We ran r2SCAN meta-GGA on Ba3SrH6N2Se12 (P-6) (remark: doubtful: the cell and its end members may not have kept one structure) and found that its mixing energy relative to Ba2H3NSe6 and Sr2H3NSe6 in the P-62m structure is 1.976 meV atom⁻¹.
We ran PET-MAD-S 1.6+D3(BJ) (machine-learned potential) on BaSrH3NSe6 (P-62c, no. 190) (remark: doubtful: the cell and its end members may not have kept one structure) and found that its mixing energy relative to Ba2H3NSe6 and Sr2H3NSe6 in the P-62m structure is 6.031 meV atom⁻¹.